Simulation summary

crystal, system, theory, remark, result
"amorphous SiO2 with 4.1 OH per nm², carrying the product of O-H* + MoCp2H2 → O-MoH(C5H5)2* + H2", "reaction MoH(C5H5)2* + H2 → MoH2(C5H5)* + CpH, 1.45 nm² supercell, gas pressure 10 Pa", transition-state theory on optB88-vdW//r2SCAN+rVV10, "not checked against measurements; from a constrained structure, not a true saddle; one patch of a glass that a learned potential made; the precursor's own reaction is doubtful; the slab has a lower form; with estimated vibrations", "log10(r_net / s⁻¹) per site at 150 °C, competing reactions neglected -18.6; log10(r_net / s⁻¹) per site at 250 °C, competing reactions neglected -14.4; log10(r_net / s⁻¹) per site at 350 °C, competing reactions neglected -11.6; log10(r_net / s⁻¹) per site at 450 °C, competing reactions neglected -9.5"
a-HfO₂ slab with 6.7 surface OH per nm², "reaction Hf(NMe2)4 → HfC8H24N4(H)* (in which the surface's O-H bond parts, with what it took from the surface in brackets; Hf(NMe2)4 = tetrakis(dimethylamido)hafnium) at a full inhibitor layer of 2,2,6,6-tetramethyl-3,5-heptanedione (enol) (bound by Hthd + OH* → C11H19O2* + H2O; 1.7 per nm²), 1.19 nm² supercell, gas pressure 10 Pa", transition-state theory on HSE06-D3(BJ)//r2SCAN+rVV10, "not checked against measurements; one patch of a glass that a learned potential made; the product can fall back, so it assumes a further step that takes 1 s; with estimated vibrations", "log10(r_net / s⁻¹) per site at 150 °C, competing reactions neglected -18.0; log10(r_net / s⁻¹) per site at 250 °C, competing reactions neglected -17.5; log10(r_net / s⁻¹) per site at 350 °C, competing reactions neglected -18.1"
bare Ru(0001), "reaction RuCp2 → C10H9Ru* + H* (by C-H scission; RuCp2 = bis(cyclopentadienyl)ruthenium) at a full inhibitor layer of 3-hexyne (bound by hexyne → C6H9* + ½ H2; 3.2 per nm²), 1.57 nm² cell, gas at 10 Pa", transition-state theory on rev-vdW-DF2//r2SCAN+rVV10, "not checked against measurements; a higher saddle may lie on the way; assumes that the H is carried off; the inhibitors move aside, over an unknown barrier; with estimated vibrations", "log10(r_net / s⁻¹) per site at 150 °C, competing reactions neglected -28.6; log10(r_net / s⁻¹) per site at 250 °C, competing reactions neglected -23.2; log10(r_net / s⁻¹) per site at 350 °C, competing reactions neglected -19.5"
a-Si₃N₄ with an areal density of 4.3 per nm² for NH₂ and 4.3 per nm² for NH, "reaction Hhfac → hfac* + H* (by O-H scission, opening one of the surface's Si-N bonds; Hhfac = hexafluoroacetylacetone (enol)), 1.16 nm² supercell, gas pressure 10 Pa", transition-state theory on HSE06-D3(BJ)//r2SCAN+rVV10, "r2SCAN+rVV10 missed its lab check on sticking probabilities; its edge-sharing tetrahedra may be unusually reactive; one patch of a glass that a learned potential made; the product can fall back, so it assumes a further step that takes 1 s; the slab has a lower form; with estimated vibrations", "log10(r_net / s⁻¹) per site at 150 °C, competing reactions neglected -5.7; log10(r_net / s⁻¹) per site at 250 °C, competing reactions neglected -7.3; log10(r_net / s⁻¹) per site at 350 °C, competing reactions neglected -8.3; log10(r_net / s⁻¹) per site at 450 °C, competing reactions neglected -9.1"
clean (110) facet of W, "reaction AcOH → C2H3O2* + H* (by C-H scission; AcOH = acetic acid), 1.13 nm² supercell, gas pressure 10 Pa", transition-state theory on optB88-vdW//r2SCAN+rVV10, r2SCAN+rVV10 missed its lab check on sticking probabilities; assumes that the H is carried off; the adsorbed molecule has a nearly broken bond, "log10(r_net / s⁻¹) per site at 150 °C, competing reactions neglected 2.6; log10(r_net / s⁻¹) per site at 250 °C, competing reactions neglected 4.2; log10(r_net / s⁻¹) per site at 350 °C, competing reactions neglected 4.4; log10(r_net / s⁻¹) per site at 450 °C, competing reactions neglected 4.3"
a-Al₂O₃ slab with 7.2 surface OH per nm², "reaction [C6H13S]* + MoO2Cl2 → Cl* + [C6H13S]MoO2Cl at a full inhibitor layer of hexanethiol (bound by HexSH + OH* → C6H13S* + H2O; 4.5 per nm²), 1.11 nm² supercell, gas pressure 10 Pa", transition-state theory on rev-vdW-DF2//r2SCAN+rVV10, "not checked against measurements; from a constrained structure, not a true saddle; one patch of a glass that a learned potential made; the separated products may be too high; the slab has a lower form; with estimated vibrations", "log10(r_net / s⁻¹) per site at 250 °C, competing reactions neglected -1.8; log10(r_net / s⁻¹) per site at 400 °C, competing reactions neglected -1.5; log10(r_net / s⁻¹) per site at 550 °C, competing reactions neglected -1.2"
clean (111) facet of Cu, "reaction [CH3O3S]* + Ru(EtCp)2 → EtCp* + [CH3O3S]Ru(EtCp) (Ru(EtCp)2 = bis(ethylcyclopentadienyl)ruthenium) at a full inhibitor layer of methanesulfonic acid (bound by MeSO3H → CH3SO3* + ½ H2; 5.4 per nm²), 1.48 nm² supercell, gas pressure 10 Pa", transition-state theory on rev-vdW-DF2//r2SCAN+rVV10, "not checked against measurements; a higher saddle may lie on the way; a surface atom is drawn up, over an unknown barrier; an inhibitor lifts off the surface, over an unknown barrier; from a constrained structure, not a true saddle; the reference layer relaxed to a lower form; the true top may be higher; with estimated vibrations", "log10(r_net / s⁻¹) per site at 150 °C, competing reactions neglected -37.8; log10(r_net / s⁻¹) per site at 250 °C, competing reactions neglected -30.7; log10(r_net / s⁻¹) per site at 350 °C, competing reactions neglected -25.8"